Simulation summary

HSE06 run on PtCuIr2 (Fm-3m) finished: volume = 13.9 Å³ per atom
MACE-MPA-0 (machine-learned potential) run on Ga2Ag3Ca (Cmmm), +2% biaxial strain in the (001) plane, other dimensions held finished: energy relative to the unstrained cell = 6.003 meV/atom, mean in-plane stress, positive in tension = 2.237 GPa